Computed values

At the r2SCAN+rVV10 level, an S atom (in C4H4S; bonded to C, and to 2 Ru and Al of the surface) of reacted thiophene (rearranged) on bare RuAl (110) substrate (coverage 1.00 per nm²) (remark: other products may be lower) shows a bond distance R(S–C) of 2.01 angstrom, a shortest S(adsorbate)–Ru(surface) bond length of 2.31 angstrom, a longest S–Ru(surf) bond length of 2.33 angstrom, an adsorbate–substrate bond distance d(S–Al) of 2.37 angstrom and a vertical distance above the highest heavy atom of the adsorbate-free surface of 1.8 angstrom.
At the r2SCAN+rVV10 level, an S atom (in C2H5S; bonded to C, and to 3 W of the surface) of the adsorbed product of the step EtSH → SEt* + H* (EtSH dissociates at a bond to H) on adsorbate-free W(110) (coverage 0.88 per nm²) (remark: the product may have lower forms) shows a bond distance R(S–C) of 1.85 angstrom, a shortest S(adsorbate)–W(surface) bond length of 2.42 angstrom, a longest S–W(surf) bond length of 2.43 angstrom and a vertical distance above the highest heavy atom of the adsorbate-free surface of 1.8 angstrom.